Simulation summary

cadmium beryllium sulfide (CdBeS$_{2}$) [I$\bar{4}$2d] by derived from G₀W₀@HSE06 -> widening of HSE06's gap by G0W0 0.64 eV
Bi$_{2}$LaO$_{4}$Cl [P2$_{1}$/c], start: HSE06 by derived from G₀W₀@HSE06 -> widening of HSE06's gap by G0W0 0.60 eV
ordered Mg$_{0.2}$Zn$_{0.8}$S [P3m1] by derived from G₀W₀@HSE06 -> widening of HSE06's gap by G0W0 0.66 eV
anti-Ruddlesden-Popper Sr$_{4}$P$_{2}$O [I4/mmm] by derived from G₀W₀@HSE06 -> widening of HSE06's gap by G0W0 0.65 eV